Calculated properties

B2GP-PLYP-D3(BJ)//ωB97X-D3(BJ) predicts that the gas-phase dissociative ionization e⁻ + GeMe3(acac) → GeMe3⁺ + acac + 2 e⁻ (acac: acetylacetonato) (remark: not checked against measurements) has a 0 K thermochemical limit for the reaction of 9.74 eV.